Compound & Space group & System & Method & Remark & Result \\
\hline
Ag$_2$HgGeSSe$_3$ & Cm & (010) facet, film thickness 4.1 Å & hybrid DFT (HSE06) & - & theoretical smallest valence-to-conduction band gap at the same k-point 2.811 eV \\
Sr2ZnGa4Al3 & P-4m2 & neutral Ga vacancy (site 1 of 3), 30-atom cell, from the pure elements & DFT-PBEsol & - & E$_f$ 1.17 eV \\
KB$_2$TaO$_6$ & Pmn2$_1$ & point defect $\mathrm{P_{O}}$ (site 2 of 4), sublattice concentration 1/24 & r2SCAN+rVV10 & - & total magnetic moment per cell 1 Bohr magnetons; max. atomic spin moment m$_s$ 0.507 Bohr magnetons \\
MgZn$_3$Cd$_6$S$_2$Te$_8$ & P1 & - & vdW-DF2 & doubtful: it includes the strain energy of another functional's geometry & E$_f$ -0.54 eV/atom \\